Simulation summary

## Ta2In2C (space group R-3m)
GGA-PBEsol results
remark: without LO-TO splitting
highest optical phonon frequency at Γ: 674 cm^-1

## U2N2Se (space group P-3m1)
r²SCAN results
average volume per atom: 18.0 Å3/atom

## tetragonal intermetallic Hf2MnPt9 (space group P4/mmm, No. 123), in the ferromagnetic phase
AM05 results
density of states within about 0.4 eV of the Fermi energy: 0.520 states/eV per atom
spin polarization around the Fermi energy: 22.84 %
largest single-site spin moment (m_max): 3.837 μ_B

## tetragonal intermetallic Hf2Sn (space group I4/mcm, No. 140)
HSE results
calculated VBM–CBM gap: 0.00 eV

## tetragonal intermetallic CrPt (space group P4/mmm, No. 123)
PET-OMat-S (machine-learned potential) results
average volume per atom: 13.5 Å3/atom

## tetragonal yttrium iron iridium silicide (YFeIrSi2) (space group I-4m2, No. 119)
GGA-PBEsol results
density of states within about 0.2 eV of the Fermi energy: 0.465 states/eV per atom
shear modulus (VRH average): 100.2 GPa
Hill Young's modulus EH: 251.9 GPa
elastic tensor component C11: 294.7 GPa
elastic tensor component C12: 119.0 GPa
elastic tensor component C13: 111.0 GPa

## monoclinic cesium rubidium osmium oxide (CsRbOsO4) (space group C2, No. 5)
HSE results
calculated VBM–CBM gap: 2.47 eV

## hexagonal barium aluminum gallium oxide (BaAl2Ga2O7) (space group P6_3/m, No. 176), at p = 1.5 GPa
r2SCAN+rVV10+SOC results
calculated VBM–CBM gap: 4.72 eV